DFT results

TiPtS<sub>2</sub>Se<sub>2</sub> in P-3m1, trigonal, at 3 GPa / GFN1-xTB (tight binding) (remark: doubtful: it relaxed to a cell whose proportions differ from the given one's by over 8%; without LO-TO splitting) / highest zone-center phonon frequency 314 cm⁻¹
TaCo<sub>2</sub>P<sub>2</sub> in P-3m1, trigonal / optB86b-vdW / density of states within about 0.2 eV of the Fermi level 0.549 states/eV per atom
Ta<sub>2</sub>MoVS<sub>8</sub> in Pmm2, orthorhombic / rVV10 / volume 19.3 Å³ per atom
Y2AgC in R-3m / AM05 / volume 20.4 Å³ per atom
BaHN in Pnma, orthorhombic / r²SCAN+D3(BJ) (remark: without LO-TO splitting) / highest zone-center phonon frequency 3264 cm⁻¹
half-Heusler ZrCoAs, -1.2% biaxial strain in the (001) plane / PBEsol (remark: without LO-TO splitting) / highest zone-center phonon frequency 267 cm⁻¹
Pb3O4 in Pbam, +4.5% uniaxial strain along [010], other dimensions held / r2SCAN / lowest optical phonon at the zone centre (negative if imaginary) 28.99 cm⁻¹ / mean electronic relative permittivity 5.736 / long-wavelength refractive index (mean over directions) 2.395 [measured: unstrained Pb3O4 (minium): refractive index = 2.42 (at 589 nm, single listed value)]
Pt<sub>3</sub>TeS<sub>2</sub>Se<sub>3</sub> in Cm, monoclinic / LDA / density of states within about 0.2 eV of the Fermi level 0.196 states/eV per atom
TaNb3 in P4/nmm / PBEsol (remark: without LO-TO splitting) / highest zone-center phonon frequency 218 cm⁻¹
LiFeBr<sub>4</sub> in I-4, tetragonal, on the lattice of LiFeCl4 / HSE06 (remark: doubtful: it relaxed to a cell whose proportions differ from the given one's by over 8%) / net magnetic moment 0.83 μB per atom
Ti<sub>2</sub>PdFeZn<sub>2</sub>In<sub>2</sub> in P-4m2, tetragonal / PBEsol / elastic constant C13 120.9 GPa / elastic constant C33 148.0 GPa / elastic constant C44 70.28 GPa / largest spin moment on one atom 1.597 μB / Poisson's ratio (Hill average) 0.385 / longitudinal speed of sound in a polycrystal 4.511 km/s
ScPd<sub>2</sub>Sb in I4/mmm, tetragonal / r2SCAN / volume 17.7 Å³ per atom
Cs<sub>2</sub>SrMnI<sub>4</sub>Br<sub>2</sub> in I4/mmm, tetragonal / TASK / hole mass (harmonic mean over directions) 0.905 m_e / largest spin moment on one atom 4.544 μB
YCu<sub>3</sub>P in I4mm, tetragonal / r2SCAN / formation energy -0.59 eV per atom
MgIn2SnAs4 in I-42m / HSE06 / lowest optical phonon at the zone centre (negative if imaginary) 62.26 cm⁻¹
Pt6SnPb5 in R32 / r²SCAN+SOC / formation energy -0.28 eV per atom
In2Sb in P63/mmc / MACE-MPA-0 (machine-learned potential) (remark: without LO-TO splitting) / highest zone-center phonon frequency 97 cm⁻¹
Nb<sub>8</sub>NiRu<sub>3</sub> in C2/m, monoclinic / PBEsol (remark: doubtful: it relaxed to a cell whose proportions differ from the given one's by over 8%) / density of states within about 0.4 eV of the Fermi level 0.991 states/eV per atom / shear modulus (Hill average) 41.84 GPa / Young's modulus (Hill average) 118.1 GPa / highest zone-centre vibration of the computed cell 246.0 cm⁻¹ / energy of mixing from Nb2Ru and Nb2Ni in the I4/mmm structure 57.20 meV/atom / Poisson's ratio (Hill average) 0.411
CsBr in P63/mmc / LDA / volume 42.9 Å³ per atom
CsRb<sub>2</sub>AgF<sub>4</sub> in Imm2, orthorhombic / vdW-DF3-opt2 / volume 21.5 Å³ per atom
LuAgZn2 in Fm-3m / r2SCAN / volume 17.4 Å³ per atom
HfZr<sub>2</sub>C<sub>3</sub> in P3m1, trigonal, -0.8% biaxial strain in the (0001) plane / r2SCAN / volume 16.1 Å³ per atom
Bi<sub>3</sub>SbSe<sub>2</sub>Te<sub>4</sub> in R3m, rhombohedral / LDA / computed smallest direct gap 0.420 eV
K2CaSn2S4 in C2/m, +2.4% biaxial strain in the (100) plane / PBEsol / longest distance from S to its first shell of neighbours 2.813 Å / strain normal to the (100) plane -2.994 %
SrMg<sub>5</sub>Bi<sub>4</sub> in P-3m1, trigonal / PET-OMat-S+D3(BJ) (machine-learned potential) / volume 29.2 Å³ per atom
SrReGe in P4/nmm / r2SCAN (remark: without LO-TO splitting) / highest zone-center phonon frequency 263 cm⁻¹
AcLuTe<sub>3</sub> in Cmcm, orthorhombic / HISS / bulk modulus 52 GPa
MoNiGa in P-62m, hexagonal / HSE06 (remark: doubtful: it includes the strain energy of another functional's geometry) / formation energy 0.02 eV per atom
CaBi<sub>2</sub>HfO<sub>6</sub> in R3, rhombohedral, -3.6% biaxial strain in the (0001) plane / HSE06 (remark: doubtful: two programs disagree under PBEsol) / energy relative to the unstrained cell 25.82 meV/atom
ordered Mg<sub>0.4</sub>Zn<sub>0.4</sub>Cd<sub>0.2</sub>S in Cm, monoclinic / PBEsol / longitudinal speed of sound in a polycrystal 5.250 km/s / transverse speed of sound in a polycrystal 2.565 km/s / elastic Debye temperature 308.4 K
GeSi<sub>2</sub> in P-3m1, trigonal, -1.5% biaxial strain in the (0001) plane / r2SCAN / computed smallest direct gap 1.700 eV
Cs<sub>5</sub>F<sub>4</sub>Cl in C2/m, monoclinic, +2.25% shear strain between [100] and [010] / r²SCAN+D3(BJ)-ATM / energy relative to the unstrained cell 0.738 meV/atom / shear stress 0.356 GPa